DFT results

LiSrHg2F8 (P-1)
functional: DFT (r2SCAN)
quadrupole coupling size (Sr): 10.3 MHz
highest NQR line (Sr): 1.57 MHz

Y4GaTe2S (P2/m)
functional: r2SCAN+rVV10
mean interband ε2 from 800 to 2500 nm: 14